Simulation summary

[r2SCAN+rVV10] BaSeS₃ (Pnma): modulus of rigidity (G) = 18.8 GPa, elastic modulus = 47.3 GPa, Poisson's ratio ν = 0.25, mass density = 3.94 g/cm3, B = 30.1 GPa, elastic anisotropy index Aᵁ = 0.75
[r2SCAN+U] Ni₅O₆ (C2/m): modulus of rigidity (G) = 89.6 GPa, elastic modulus = 228 GPa, Poisson's ratio ν = 0.27, mass density = 6.12 g/cm3, B = 164 GPa, elastic anisotropy index Aᵁ = 0.13
[r2SCAN meta-GGA] CaAgAl₃ (I4mm): modulus of rigidity (G) = 33.2 GPa, elastic modulus = 86.0 GPa, Poisson's ratio ν = 0.29, mass density = 3.72 g/cm3, B = 69.3 GPa, elastic anisotropy index Aᵁ = 0.65
[r2SCAN meta-GGA] Sm₈CoGa₃ (P6₃mc): modulus of rigidity (G) = 22.5 GPa, elastic modulus = 58.8 GPa, Poisson's ratio ν = 0.31, mass density = 7.68 g/cm3, B = 49.8 GPa, elastic anisotropy index Aᵁ = 1.0
[r2SCAN meta-GGA] TiV₄W₃ (P4/mmm): modulus of rigidity (G) = 56.1 GPa, elastic modulus = 155 GPa, Poisson's ratio ν = 0.38, mass density = 11.4 g/cm3, B = 214 GPa, elastic anisotropy index Aᵁ = 0.71
[r2SCAN+rVV10] C₂₆H₂₂N₄O₆ (P1̄): modulus of rigidity (G) = 5.9 GPa, elastic modulus = 16.0 GPa, Poisson's ratio ν = 0.35, mass density = 1.54 g/cm3, B = 16.4 GPa, elastic anisotropy index Aᵁ = 3.3
[r2SCAN+rVV10] cadmium hydrazinium sulfate (P1̄): modulus of rigidity (G) = 17.3 GPa, elastic modulus = 45.6 GPa, Poisson's ratio ν = 0.32, mass density = 2.76 g/cm3, B = 40.1 GPa, elastic anisotropy index Aᵁ = 1.9
[r2SCAN meta-GGA] La₂WO₄(TeO₃)₂ (C2/c): modulus of rigidity (G) = 39.5 GPa, elastic modulus = 103 GPa, Poisson's ratio ν = 0.30, mass density = 6.58 g/cm3, B = 80.8 GPa, elastic anisotropy index Aᵁ = 0.48
[r2SCAN+rVV10] C₃H₁₂Li₂N₆O₇S (C2/c): modulus of rigidity (G) = 10.2 GPa, elastic modulus = 27.4 GPa, Poisson's ratio ν = 0.34, mass density = 1.74 g/cm3, B = 25.1 GPa, elastic anisotropy index Aᵁ = 2.7
[r2SCAN meta-GGA] Sc₃Ni₂Ga₉ (Immm): modulus of rigidity (G) = 59.8 GPa, elastic modulus = 149 GPa, Poisson's ratio ν = 0.25, mass density = 6.54 g/cm3, B = 96.9 GPa, elastic anisotropy index Aᵁ = 0.51
[r2SCAN meta-GGA] NiPt₅Cu₄ (P4/mmm): modulus of rigidity (G) = 72.6 GPa, elastic modulus = 196 GPa, Poisson's ratio ν = 0.35, mass density = 16 g/cm3, B = 217 GPa, elastic anisotropy index Aᵁ = 0.92
[r2SCAN meta-GGA] WPt₆Ag (P4/mmm): modulus of rigidity (G) = 87.1 GPa, elastic modulus = 234 GPa, Poisson's ratio ν = 0.34, mass density = 19.7 g/cm3, B = 251 GPa, elastic anisotropy index Aᵁ = 0.34